CsGeI$_2$Br [C2, no. 5] by DFT (PBE) (remark: doubtful) => m$_e$* 0.19 m_0
ScYAl2O6 [P-3m1], at 10 GPa by DFT (PBEsol) => m$_e$* 0.43 m_0
Al$_2$BiLaO$_6$ [P4$_2$/mcm, no. 132] by DFT (PBE) => m$_e$* 0.47 m_0
wolframite-type WNiO$_4$, (001)-plane biaxial strain: +1.5%, cell clamped out of plane by DFT (PBE) => m$_e$* 1.00 m_0
GaSe [C2/m] by rev-vdW-DF2 => m$_e$* 0.23 m_0 [measured: GaSe (hexagonal, P63/mmc): electron mass = 0.5 m_e (in the basal plane)]
Al4AsSb3 [Amm2] by DFT (PBEsol) => m$_e$* 0.11 m_0
Al$_3$Ga$_2$YN$_6$ [P3m1, no. 156] by DFT (PBEsol) => m$_e$* 0.26 m_0
Ga$_2$B$_2$N$_3$P [Pmm2, no. 25] by DFT (LDA) => m$_e$* 0.50 m_0